SrPb2SnO (strontium lead tin oxide) (P4/mmm, No. 123) by optPBE-vdW -> bulk elastic modulus 49 GPa
Fe5Rh3 intermetallic (Im-3m, No. 229) by PET-OMat-S (machine-learned potential) -> bulk elastic modulus 188 GPa